With r2SCAN with HSE06 band edges, we obtain for C on P's site in Zn2Si2AsP3 (C2) (site 2b at 0 0.74 0.5) an ε(0/-) − Ev of 0.04 eV and an Ec − ε(0/-) of 1.86 eV.